According to DFT-HSE06, a (10-10) slab of ScHfP<sub>2</sub> (space group R-3m) (film 5.3 angstroms in thickness) has a computed band gap of 0.00 eV.
According to DFT-r2SCAN, CaMg<sub>14</sub>Hf (space group P-6m2) has a D(E) averaged from about 0.4 eV below to about 0.4 eV above E<sub>F</sub> of 0.520 states/eV per atom.
At the r2SCAN+SOC level, a (110) slab of Mg<sub>8</sub>La (space group I4/mmm) (film 13.6 angstroms in thickness) shows a D(E) averaged from about 0.2 eV below to about 0.2 eV above E<sub>F</sub> of 0.596 states/eV per atom.
According to HSEsol, niobium incorporated on the tantalum sublattice (Nb<sub>Ta</sub>) in a sheet of TaSe<sub>2</sub> (1/12 substitution) (remark: doubtful: this k-mesh is coarse for a metal) has a vacuum work function of 5.64 eV.
According to DFT-PBEsol, a (110) slab of TiFe<sub>3</sub>Al<sub>2</sub> (space group P4/mmm) (film 12.2 angstroms in thickness) has a vacuum work function of 4.66 eV.
According to DFT-r2SCAN, V<sub>2</sub>CrPd (space group Ama2) (remark: doubtful) has a B<sub>0</sub> of 160 GPa.
According to DFT-PBEsol, a (11-20) slab of KGdS<sub>2</sub> (space group R-3m) (film 4.0 angstroms in thickness) has a mean NN distance of 2.720 Å, a film thickness measured between the outermost atomic centers of 2.268 Å and a shortest interatomic distance d<sub>min</sub> of 2.579 Å.
According to DFT-r2SCAN, a neutral aluminum vacancy defect (Vac<sub>Al</sub>) (site 3 of 3) in GaAlAs<sub>2</sub> (space group Pm) (48 atoms per supercell) has an average nearest-neighbor outward relaxation at the defect site of -0.143 Å and a maximum change in position of a host atom of 0.164 Å.
At the DFT-PBEsol level, a (101) slab of HgGa<sub>2</sub>Po<sub>4</sub> (space group I-42m) (film 16.5 angstroms in thickness) shows an ionization potential of 4.58 eV.
According to DFT-r2SCAN, Pb substituting for Bi (7-fold site) in La3HfBi5 (space group P63/mcm) (5% Pb) has an atomic volume change ΔΩ/Ω<sub>0</sub> of -0.209 %.
At the vdW-DF3-opt2 level, a neutral selenium vacancy defect (Vac<sub>Se</sub>) in Bi<sub>3</sub>Se<sub>3</sub>O (space group P6<sub>3</sub>/m) (28 atoms per supercell) shows a D(E) averaged from about 0.4 eV below to about 0.4 eV above E<sub>F</sub> of 0.289 states/eV per atom.
At the optB86b-vdW level, a (11-20) slab of NbCu<sub>2</sub> (space group P6/mmm) (film 10.6 angstroms in thickness) shows a computed band gap of 0.00 eV.